DFT results

Within DFT-PBE, Pt-site Ag (AgPt) in orthorhombic platinum monosilicide (space group Pnma) (doped with 25% silver) is found to have a density of states within about 0.4 eV of the Fermi energy of 0.320 states/eV per atom.